| Compound | Space group | System | Theory | Remark | Ideal hydrostatic tensile strength (first maximum of the true stress) [GPa] | Nominal mean linear strain at the stress peak [%] |
|---|---|---|---|---|---|---|
| copper | Fm-3m | under isotropic tensile stress | RPBE | not checked against measurements | 17.6 | 14 |
| molybdenum disilicide | I4/mmm | C11b structure, under hydrostatic tensile stress | RPBE | not checked against measurements | 29.7 | 12 |